Calculated properties

PBEsol run on Sr2In2Bi (#65) finished: average volume per atom = 31.2 Å³ per atom
r²SCAN run on Ni3Pd3InSn (#6), -1% equibiaxial strain in (010) finished: average volume per atom = 14.3 Å³ per atom
SevenNet-l3i5 (machine-learned potential) run on Sn7Pb7Si2 (#156) (remark: doubtful: it relaxed to a cell whose proportions differ from the given one's by over 8%) finished: formation enthalpy = 0.20 eV per atom
HSE06 run on Sc3AuGa3Ge2 (#189) (remark: without LO-TO splitting) finished: highest phonon wavenumber at q = 0 (without LO–TO splitting) = 244 1/cm
HSE06 run on Ac2HfN2Se2 (#139) finished: calculated lowest direct bandgap = 2.070 eV, median photon energy of the optical transitions = 6.643 eV
MACE-MPA-0 (machine-learned potential) run on Ta3W3Cr2 (#71) finished: average volume per atom = 15.8 Å³ per atom
r²SCAN run on L12 NbRu3 (#221), +2.4% uniaxial strain parallel to [110] finished: average volume per atom = 14.7 Å³ per atom
r²SCAN run on Zr8In4Cd3Ga (#139) finished: electronic density of states near the Fermi level (within about 0.4 eV) = 0.693 states/eV per atom
LDA run on BaCuZn2 (#63) finished: reflectance R at λ = 589 nm = 57.64 %, index of refraction at 589 nm = 1.888, extinction coefficient k at 589 nm = 3.080, index of refraction at 193 nm = 0.739, extinction coefficient k at 193 nm = 1.381
evGW0@r2SCAN run on Mo2S3Te, sheet finished: calculated lowest direct bandgap = 2.386 eV
LDA run on Zr3Au5 (#123) finished: electronic density of states near the Fermi level (within about 0.2 eV) = 0.658 states/eV per atom
PBEsol run on EuNiCu2 (R3m) finished: magnetic moment = 1.74 Bohr magnetons per atom
GW (G₀W₀@HSE06) run on C2N2S2Se (#62), at 1 GPa finished: calculated lowest direct bandgap = 4.711 eV
r²SCAN run on NaSbSe2 (#166) finished: calculated lowest direct bandgap = 1.162 eV; vs experimental value: NaSbSe2 (Fm-3m): band gap = 1.3 eV (298 K, approximate)
r²SCAN run on Ba4TiRuO8 (Cmmm), -1.5% uniaxial strain along [010] finished: calculated energy band gap = 0.33 eV
HSE06 run on V2MoO8 (#1), Cm configuration (remark: doubtful: it includes the strain energy of another functional's geometry) finished: ΔE relative to the Cmm2 configuration = 17.11 meV atom⁻¹